DFT results

compound & space group & system & method & remark & result \\
\hline
Ca interstitial in a-HfO₂ & - & charge +2, mean over cells & r²SCAN & not checked against measurements; a learned potential made the glass; a lower path may be missing & barrier to migrate 10 Å from its lowest site 3.99 eV \\
Si₀.₅Ge₀.₅(100) surface with OH bound to the Si atom and H to the Ge atom of each dimer, on alternating sides of the row & - & surface Si atom (bonded to H, Si and 2 Ge; 1.6 Å below the adsorbate-free surface's top heavy atom) beside reacted SiHCl3 (split into Cl3HOSi (with OH from the slab, with no bond to the surface) and H (on Si)), coverage 0.82 per nm² & PBEsol ΔSCF on r2SCAN+rVV10 geometries & its lab check passed, but had no case like this; one random arrangement of the alloy; other products may be lower & core-level Si 2p3/2 binding energy (from the vacuum level of the adsorbate-free surface, calibrated to one measured line) 103.86 eV; core-level Si 2p3/2 binding-energy shift (relative to the substrate's own line) 0.10 eV \\
one magnesium atom on an unsupported 1H-MoTe₂ monolayer with a pair of tellurium vacancies stacked directly above one another in the two faces & - & - & rev-vdW-DF2 on r2SCAN+rVV10 geometries & the same calculation in r2SCAN+rVV10 missed its lab check; at its deepest site the atom has taken the place of one Mo, which it pushed off & binding energy (at its deepest site, against the free atom, positive if bound) 0.89 eV; energy relative to an adatom on the pristine sheet (at its deepest site) -0.61 eV \\
CH₃CH₂OH adsorbed on Ir(111) with a precoverage of 2.9 PF₃ nm⁻² & - & 1.03 nm² cell & r2SCAN+rVV10//rev-vdW-DF2 & the same calculation in rev-vdW-DF2 missed its lab check on clean surfaces & adsorption energy (negative if bound) -1.02 eV; change in adsorption energy from the clean surface (positive if weaker) -0.02 eV \\
gallium dangling bond back-bonded to three N atoms with an Cl atom added, near the interface of SiO₂ on the polar faces of GaN & - & 0.6 Å into the GaN from interface 1, the Ga face, (0001), of GaN against SiO2 & r²SCAN & one site in one model; one charge is only metastable; a lower structure may be missing; the passivant doesn't stay bonded at the defect; the defect moves or rebonds away from this site; its depth differs with its charge; the same calculation in HSE06 missed its lab check & transition level above valence band of GaN (-1/-2) 3.48 eV \\
pristine aluminum (100) surface & - & one impact of a neutral 25 eV Ar atom, incident along the normal, on a line that passes 1.06 Å from Al at the top and 1.96 Å from Al at the top, slab at 0 K, depths below the host's highest atom, negative above it & r2SCAN molecular dynamics & one trajectory, not a mean & kinetic energy of the projectile (at 1.2 fs) 25.02 eV; kinetic energy of the projectile (at 7.1 fs) 24.91 eV; kinetic energy of the projectile (at 13 fs) 24.28 eV; kinetic energy of the projectile (at 19.1 fs) 22.18 eV; kinetic energy of the projectile (at 25.8 fs) 15.49 eV; kinetic energy of the projectile (at 27.3 fs) 13.47 eV \\
H₂O(ads) → OH(ads) + H(ads) on Ru(0001) with 1.3 nm⁻² of preadsorbed 2,4-dimethylpentadienyl & - & 1.59 nm² cell, dmpd: 2,4-dimethylpentadienyl & rev-vdW-DF2 & this method missed its lab check on clean surfaces' barriers; the clean surface's cell may differ in width & energy of the transition state less that on the clean surface, both relative to the gas -0.08 eV \\
H-occupied O vacancy in amorphous In-Ta oxide with In:Ta = 5:1 & - & Fermi level at the conduction band minimum, against ½O2 and ½H2 & HSE06 (relaxed in HSE06) & a learned potential made the glass; not checked against measurements; single trapped electrons weren't searched, and may be lower in hybrids; at some sites another trap is over 1 eV lower & standard deviation over sites of the formation energy (charge -1) 0.64 eV \\
bilayer of one GaSe-type InS layer on one polar α-In₂Se₃-type In₂S₃ layer & - & 1×1 on 1×1 cells, the polar layer strained to fit, as the polar layer's dipole switches from away from GaSe-type InS to toward it & rev-vdW-DF2 & not checked against measurements & change in energy 0.77 meV/Å²; change in the electrostatic potential step (vacuum above minus below) 2.743 V; change in the mean electrostatic potential at GaSe-type InS's atoms relative to the polar layer's 1.324 V \\
ClF₃ adsorbed on a free-standing hexagonal BN monolayer & - & coverage 0.74 per nm², intact & r2SCAN+rVV10 & - & deformation energy of the surface 0.04 eV; deformation energy of the adsorbate 0.03 eV; interaction energy of the deformed adsorbate and surface -0.48 eV; nonlocal dispersion term of the adsorption energy -0.17 eV; zero-point energy change on adsorption 0.01 eV; highest harmonic wavenumber of the adsorbate 652 cm-1 \\
the aqueous cleavage of the Ge-Ge bond of GeH(GeH3)(OH)-GeH3 (a cluster model of germanium) by F⁻ with NH4⁺ & - & 3 further explicit waters, etchant at 1 mol/L, its parts already together, direct path with no adduct & LC-ωPBE-D3(BJ)/SMD//B3LYP-D4 & this method missed its lab check; ωB97M-V's barriers for Ge and SiGe are far above those from measured etch rates & Gibbs energy barrier at 25 °C (largest rise from the reactants or any minimum reached first) 135.7 kJ/mol; log10 of the Eyring rate per bond in s⁻¹ (25 °C, 1 mol/L of preassociated etchant) -11.0 \\
dmap adsorbed on Al/Ni-terminated NiAl(110) precovered with 2.4 dmap per nm² & - & 1.64 nm² cell, dmap: 1-dimethylamino-2-propoxide & RPBE//rev-vdW-DF2 & the same calculation in rev-vdW-DF2 missed its lab check on clean surfaces; the layer rearranges into a higher form than its reference, and a lower one may exist; the layer has a lower arrangement that the search missed & formation energy (against CH4(g), H2O(g), NH3(g) and H2(g)) 6.35 eV \\
O vacancy near the interface of amorphous SiO₂ on monolayer MoS₂ & - & 8.0 Å into the amorphous SiO2 from interface 1, total charge 0, reaction: Si-Si + H2O → Si-OH + H-Si & HSE06+D3(BJ) + transition-state theory with a kT/h prefactor & one path at one site in one model; may include a change elsewhere in the stack; not checked against measurements & log10 of the zero-point-corrected forward rate per second (at 125 °C) 2.0; log10 of the zero-point-corrected forward rate per second (at 400 °C) 6.7; log10 of the zero-point-corrected reverse rate per second (at 125 °C) -24.7; log10 of the zero-point-corrected reverse rate per second (at 400 °C) -9.1 \\
RuSi & Pm-3m & in shear on (110) along [1-11], other stresses relaxed & r²SCAN & - & strain normal to the plane (at 1.4% shear strain) 0.0 %; strain normal to the plane (at 3.5% shear strain) 0.1 %; strain normal to the plane (at 7% shear strain) 0.5 %; strain normal to the plane (at 10.5% shear strain) 1.2 % \\
SiH₄ on the Si-terminated PtSi(011) surface (axes b < a < c) with a precoverage of 5.1 F per nm² & - & 1.58 nm² cell & rev-vdW-DF2 & it may split as it lands & longest Si-H bond length within the adsorbate 1.54 Å \\
CTa & Fm-3m & in tension along [100], other stresses relaxed & r²SCAN & past the first instability in r2SCAN & transverse strain (along [010], at 5% tensile strain) -0.7 % \\